First-principles data

The (11-20) surface of YSc2Pd4Zn [R-3m] (11.4 Å film) was studied in PET-OMAD-S (machine-learned potential), where its surface energy σ equals 1.20 J/m^2. Within PBEsol+SOC, the (110) surface of Co3GaAl2 [P4/mmm] (4.0 Å film) is found to have a surface energy σ of 2.30 J/m^2.